DFT results

| compound | space group | system | method | remark | result |
|---|---|---|---|---|---|
| OH-terminated amorphous HfO2 (6.7 OH nm⁻²) | - | (cyclopentadienyl)tris(dimethylamido)hafnium adsorbed on a full inhibitor layer of 3-hexyne (bound by hexyne + H* → C6H11*; 2.5 per nm²), 1.19 nm² cell | transition-state theory on optB88-vdW//r2SCAN+rVV10 | not checked against measurements; one patch of a glass that a learned potential made; with estimated vibrations | Arrhenius Ea for molecular desorption at 250 °C 0.90 eV; log10 k_des (k_des in s⁻¹) for desorption of the intact molecule at 150 °C 8.3; log10 k_des (k_des in s⁻¹) for desorption of the intact molecule at 250 °C 10.4; log10 k_des (k_des in s⁻¹) for desorption of the intact molecule at 350 °C 11.8 |
| pair of neutral Ca and Ba atoms in vacuum | - | lowest electronic state found, spin-unrestricted | scalar-relativistic PBE0 | unlike r2SCAN's | difference between the numbers of majority- and minority-spin electrons at 0.35 Å 4; difference between the numbers of majority- and minority-spin electrons at 1 Å 2; difference between the numbers of majority- and minority-spin electrons at 3.25 Å 0.00 |
| C6H8O7 molecule in water | - | singlet, protonated at alcohol O and carboxyl O ×3; ligand, in any protonation state: citrate | B3LYP-D4/C-PCM with 12 explicit outer waters | - | mean count of donated hydrogen bonds to outer-sphere water 3; average number of H-bonds accepted from outer-shell waters 5.7 |
| H diffusion along the Σ9 (114)[1-10] symmetric tilt grain boundary in bcc Mo | - | - | RPBE | the same calculation in r2SCAN missed its lab check | E(substitutional H) − E(most stable H state there) 1.44 eV; relative stability of the H interstitial (energy above the lowest-energy H state there) 0.00 eV |
| the gas-phase dissociation GaH3(NHMe2) → GaH2(NHMe2) + H | - | - | B2GP-PLYP-D3(BJ)//ωB97X-D3(BJ) | not checked against measurements | dissociation energy at 0 K 3.50 eV |
| SiH2I* → SiH2* + I* on the Si-terminated CoSi2(111) surface | - | - | rev-vdW-DF2 | not checked against measurements | ΔE_rxn (species adsorbed separately) -0.37 eV |
| F on O's site in amorphous InGaZnO4 of low density (5.24 g/cm³) | - | - | HSE06 (relaxed in HSE06) | a learned potential made the glass; not checked against measurements | RMS deviation of the O vacancy filling reaction energy from its site average (source ½F2, q = 0 unfilled and +1 filled, electron chemical potential at the CBM) 0.41 eV; RMS deviation of the O vacancy filling reaction energy from its site average (source ½F2, q = +2 unfilled and +1 filled, electron chemical potential at the CBM) 0.58 eV |
| 4H-silicon carbide | - | germanium atom occupying a carbon lattice site, 4H polytype, hexagonal (h) C site, charge +1, 1 unpaired electron, no free-carrier scattering, averaged over directions | HSE06 (partly with r2SCAN force constants) + T-matrix and Boltzmann transport | the same calculation in r2SCAN missed its lab check on dopants that give free carriers; the defect's scattering is probably a little low; leaves out scattering by the defect's spin or reorientation; rough, as its electronic state depends on the k-points; the force constants are rough | lattice thermal conductivity (LTC) with 1 × 10^17 defects/cm^3 at room temperature 466 W/m·K; κL at room temperature with 1 × 10¹⁸ defects/cm³ 427 W/m·K; phononic thermal conductivity at room temperature with 1 × 10¹⁹ defects per cubic centimetre 306 W/m·K; lattice thermal conductivity at room temperature for a defect concentration of 1 × 10²⁰ cm⁻³ 144 W/m·K |
| OH-terminated amorphous Al2O3 (7.2 OH nm⁻²) | - | reaction O-H* + Mo(MeCp)(CO)2(NO) → O-Mo(CO)2(NO)* + MeCpH (Mo(MeCp)(CO)2(NO) = dicarbonyl(methylcyclopentadienyl)(nitrosyl)molybdenum) at a full inhibitor layer of aniline (bound by aniline + OH* → C6H6N* + H2O; 4.5 per nm²), 1.11 nm² cell | rev-vdW-DF2//r2SCAN+rVV10 | not checked against measurements; from a constrained structure, not a true saddle; one patch of a glass that a learned potential made; the slab has a lower form | transition-state level, with the zero of energy at the separated reactants 7.23 eV; ETS − EIS, with the adsorbed state as initial state (IS) 7.75 eV; shift of the transition-state energy by the inhibitor, inhibited less uninhibited surface, each at its best site 6.92 eV |
| Si0.5Ge0.5(100) with each Si–Ge dimer capped by OH at Si and H at Ge, alternating sides along the row | - | etch step (*Ge)(*GeH)(*Si)Si(OH) + HF(g) + H2O(g) → (*Ge)(*GeH)(*Si)SiF + H2O(g) + H2O(g) (HF replacing OH, with H2O as the proton's relay), at the Si that starts bonded to O at 1.66, Si at 2.36, Ge at 2.40 and Ge at 2.47 Å, whose 1.66 Å bond breaks, 1.22 nm² cell | r2SCAN+rVV10 | one random arrangement of the alloy; the saddle covers only part of the step; so low a frequency is only rough | lower limit on the imaginary-mode frequency νi at the saddle point 104 cm-1 |
| α-cristobalite SiO2(101) at a hydroxyl coverage of 4.9 nm⁻² (one OH per silanol Si) | - | reaction O-WF5* + H → O-WF4* + HF (ligand's removal by a hydrogen atom; following O-H* + WF6 → O-WF5* + HF; the grafted W is bonded to one O of the surface), 1.63 nm² cell | r2SCAN+rVV10 | no other adsorption site was searched | zero-point vibrational energy (ZPVE) correction to the adsorption energy prior to reaction 0.02 eV |
| aqueous conversion of [Co(C2O4)2(H2O)2]²⁻ (octahedral, quartet, ligand bound by 4 carboxyl O) to [Co(C2O4)2(H2O)]²⁻ (trigonal bipyramidal, quartet, ligand bound by 4 carboxyl O) | - | balanced by liquid water; ligand, in any protonation state: oxalate | r2SCAN-D4/SMD//B3LYP-D4 with no outer waters | not checked against measurements | standard Gibbs energy change at 25 °C 9.2 kJ mol⁻¹ |
| diamond cubic Si | Fd-3m | interstitial Ni, in the lowest form on its migration path | r²SCAN | a rival form or path lies close; this method missed its lab check | minimum principal component of the elastic dipole tensor for q = 0 (positive = expansive) 1.9 eV; intermediate eigenvalue of the elastic dipole tensor in charge state 0 (positive for lattice expansion) 1.9 eV; maximum eigenvalue of the elastic dipole tensor Pij for q = 0 (positive = expansive) 4.0 eV |
| Gd,Ta-codoped polar orthorhombic ZrO2 (Pca2₁) with 12.5% Gd and 12.5% Ta on the cation sites | - | stress-free, one quasi-random Zr24Gd4Ta4O64 cell | HSE | not checked against measurements | a 5.298 angstrom; unit-cell dimension along the b axis 5.087 angstrom; lattice parameter c 5.116 angstrom |
| zinc-blende indium phosphide | - | iridium atom occupying an indium lattice site, net spin 1 μB at charge +1 and 2 μB at charge 0 | HSE | the spin is unsure; such barriers missed their lab check, and real ones can be far lower | Marcus barrier for electron capture in charge state +1 0.31 eV; Marcus barrier for hole capture in charge state 0 0.37 eV |
| adsorbed SiI on the Ru/Si-terminated (110) surface of CsCl-type RuSi | - | - | RPBE//rev-vdW-DF2 | the same calculation in rev-vdW-DF2 missed its lab check | E_form (ref. SiH4(g), HI(g), H2(g)) -1.09 eV |
| pristine Ir(111) | - | Cl atom (in Cl3OW; bonded to W, and to Ir of the surface; Cl-W 2.48 Å, Cl-surface Ir 2.43 Å) of reacted WOCl4 (split into Cl3OW (on Ir) and Cl (on Ir)), coverage 0.98 per nm² | r2SCAN on r2SCAN+rVV10 geometries | other products may be lower | Q_Bader of Cl (ground state) -0.46 e; q_Bader(Cl) with the core hole (hole charge included) 0.01 e; screening electrons gained by the adsorbate with the core hole (Bader count, which overstates charge transfer) 0.69 |
| the gas-phase dissociative electron attachment e⁻ + Ti(CH2SiMe3)Cl3 → Ti(CH2SiMe3)Cl2⁻ + Cl | - | - | ωB97M-V//ωB97X-D3(BJ) | not checked against measurements | 0 K thermochemical threshold energy 2.28 eV |
| a-SiO2 with OH:Si = 1:6 (Si36O75H6 cell) | - | one CH4 molecule, at one cell's bottleneck, in a ring of 10 Si and 10 O atoms, centred 2.37 Å from the nearest atom of the undisturbed glass, closest contact H to O 2.02 Å | transition-state theory on r2SCAN+rVV10 | not checked against measurements; the glass is a bond-switching model; uncertain by an order of magnitude or more; a real film may be far more permeable | decadic logarithm of the gas permeability coefficient in mol·m⁻¹·s⁻¹·Pa⁻¹ for that cell at infinite dilution and 25 °C -29.5; decadic logarithm of the gas permeability coefficient in mol·m⁻¹·s⁻¹·Pa⁻¹ for that cell at infinite dilution and 200 °C -24.1; decadic logarithm of the gas permeability coefficient in mol·m⁻¹·s⁻¹·Pa⁻¹ for that cell at infinite dilution and 400 °C -21.3 |
| gaseous SeF | - | name: selenium monofluoride | ωB97M-V//ωB97X-D3(BJ) | not checked against measurements | vertical IP 9.90 eV; adiabatic ionisation energy 9.80 eV; electron affinity at the fixed neutral geometry 2.06 eV; E(neutral) − E(anion) at the anion's equilibrium geometry 2.32 eV |
| wurtzite beryllium oxide | P6_3mc | indium atom occupying a beryllium lattice site | r2SCAN with HSE06 band edges | such peaks were too low in GaN; this method missed its lab check on levels | emission maximum assuming radiative hole capture by a center of charge 0 5.18 eV |
| gaseous SnF4(OMe2) | - | name: (dimethyl ether)tetrafluorotin | ωB97X-D3(BJ) | - | Sn partial atomic charge (Hirshfeld) 0.83 e; Hirshfeld charge on each F atom -0.28 e; Hirshfeld charge on the dimethyl ether ligand 0.27 e |
| niobium nitride (NbN) | P-6m2 | ruthenium atom occupying a nitrogen lattice site | r²SCAN | - | Ru Bader charge -0.95 e; Ru site moment, m(Ru) 0.0 μ_B; trace of the relaxation volume tensor 15.6 Å^3; shortest Ru-Nb interatomic distance 2.30 angstrom; shortest Ru-N interatomic distance 2.63 angstrom |
| (Y, H) co-doped rutile TiO2 (1 Ti-site Y and 1 interstitial H in 8 f.u.) | - | lowest arrangement found, stress-free, space group P1, the ideal rutile cell's axes a ≤ b | PBEsol on r2SCAN+rVV10 geometries | not checked against measurements | mean Born effective charge Z*aa of O -2.77 e; mean Born charge of oxygen in the b direction -2.81 e; mean cc component of the Born effective charge tensor of O -3.26 e; mean Born effective charge Z*aa of H 0.85 e; mean Born charge of hydrogen in the b direction 0.45 e; mean cc component of the Born effective charge tensor of H 0.35 e |
| vanadium (V) | Im-3m | oxygen in an interstitial position, most stable site, O next to 6 V | r²SCAN | run without spin, though r2SCAN would give the crystal moments | O Bader charge -1.38 e; QTAIM atomic basin volume of O 8.3 Å^3 |
| reaction CH3C(CH2)CH2* → tmm* + H* on N-terminated ε-TaN(10-11) | - | tmm: trimethylenemethane | RPBE//rev-vdW-DF2 | not checked against measurements | ΔE_rxn (species adsorbed separately) -0.74 eV |
| gas-phase reaction Mo(CO)5 + HOSiH2OSiH2OH → MoH(OSiH2OSiH2OH)(CO)5 | - | second reactant: a molecular model of a pair of neighbouring silanols; surface modeled: silica | ωB97M-V//ωB97X-D3(BJ) | not checked against measurements; a proton relay through the neighboring OH wasn't searched, and can be far lower | activation enthalpy at 298 K relative to the separated reactants on the singlet surface 66.0 kJ mol⁻¹ |
| substitutional P at the Ti site 1.1 Å below the Si/Ti-terminated Ti5Si3(0001) surface | - | P relaxes off the site | r2SCAN+rVV10 on rescaled rev-vdW-DF2 geometries | the same calculation in rev-vdW-DF2 missed its lab check on pure metals; the slab may have a lower magnetic state; not fully relaxed | substitution energy E_sub with PH3 gas minus 3/2 H2 as the P reservoir and solid Ti as the Ti reservoir 1.72 eV; E_seg (vs. equivalent site 3.8 Å deep, negative when this site is preferred) -0.35 eV |
| Ga2O3 (amorphous) | - | H atom (neighbours Ga at 1.60 Å (which has 4 O), Ga at 2.13 Å (4 O); nearest O at 2.39 and 2.53 Å) at an O vacancy holding one H (charge -1; as H on metal; the missing O was bonded to 3 Ga; nearest metals Ga at 1.7 Å, Ga at 1.8 Å, Ga at 2.5 Å, Ga at 3.0 Å and Ga at 3.7 Å) | HSE06 on r2SCAN geometries | such values missed their lab check, which had only other elements; a learned potential made the glass; metals trap two of the electrons, and in HSE06 such forms are almost never as stable as charge +1 | ²H quadrupole coupling C_Q (eQV_zz/h) 0.064 MHz; quadrupolar asymmetry parameter ηQ 0.26 |
| C | Fd-3m | cleavage on the (111) plane, cut between atomic planes 1.54 Å apart | r²SCAN | on a k-mesh that may miss the band edges | calculated bandgap at a rigid opening displacement of 0.15 Å 4.27 eV; calculated bandgap at a rigid opening displacement of 0.3 Å 4.07 eV; calculated bandgap at a rigid opening displacement of 0.45 Å 3.57 eV; calculated bandgap at a rigid opening displacement of 0.6 Å 2.90 eV; calculated bandgap at a rigid opening displacement of 0.8 Å 2.14 eV; calculated bandgap at a rigid opening displacement of 1.05 Å 1.89 eV |
| wurtzite GaN with Lu on 8.33% of the cation sites | - | (0001) film at 0% biaxial strain, one quasi-random Ga44Lu4N48 cell | DFT-LDA | not checked against measurements | longitudinal acoustic velocity along c (open circuit) 7.28 km/s |
| clean (10-10) face of GaN | - | reaction AsH3(g) → AsH2* + H* (dissociative adsorption; AsH2 goes to the Ga atom and H to the N atom) at two bonded surface atoms (bare Ga and bare N), 1.32 nm² cell | transition-state theory on ωB97M-V//r2SCAN+rVV10 | r2SCAN+rVV10 missed its lab check on barriers; a higher saddle may lie on the way | log10(rate/s⁻¹) per free site from the gas at 1 Torr, 700 °C 2.5; log10(rate/s⁻¹) per free site from the gas at 1 Torr, 900 °C 2.7; log10(rate/s⁻¹) per free site from the gas at 1 Torr, 1100 °C 2.8; log10 k_ads→TS (k in s⁻¹) at 700 °C 8.8; log10 k_ads→TS (k in s⁻¹) at 900 °C 9.6; log10 k_ads→TS (k in s⁻¹) at 1100 °C 10.1 |